Task: estimate the r2SCAN result for Cu at the Ga position in CaRh$_{2}$GaSi in No. 129 (substitution level 1/6).
Answer: D(E) averaged from about 0.4 eV below to about 0.4 eV above E$_{F}$ 0.336 states/eV per atom

Task: estimate the r2SCAN result for BeHg$_{4}$Se$_{3}$Te$_{2}$ in No. 44.
Answer: average volume per atom 29 A^3/atom

Q: What does HSE06 give for the (100) surface of Cs$_{3}$VO$_{2}$S$_{2}$ in No. 44 (6.5 Å slab)?
A: The theoretical direct band gap is 3.641 eV.

Q: What does mBEEF give for a neutral Si vacancy (site 1 of 7) in SiGe in P1 (28-atom cell, Ge-rich) (remark: doubtful: it includes the strain energy of another functional's geometry)?
A: The energy of formation is 3.6 eV.

Q: What does HLE17 give for the (11-20) surface of Cs4BeP2 in R-3m (6.0 Å film)?
A: The theoretical VBM–CBM gap is 0.8 eV.

Q: What does r²SCAN+SOC give for the (11$\bar{2}$0) surface of SrPtSb in No. 187 (9.0 Å slab)?
A: The D(E) averaged from about 0.2 eV below to about 0.2 eV above E$_{F}$ is 0.699 states/eV per atom.

Q: What does HSE06 give for the (100) surface of Pd$_{3}$Sn in No. 139 (8.1 Å slab)?
A: The D(E) averaged from about 0.2 eV below to about 0.2 eV above E$_{F}$ is 0.332 states/eV per atom.

Q: What does SOGGA give for neutral N in an interstitial position in CaFe$_{2}$Al$_{3}$ in No. 63 (24-atom cell, chemical potentials of the pure elements) (remark: doubtful: it includes the strain energy of another functional's geometry)?
A: The energy of formation is -1.5 eV.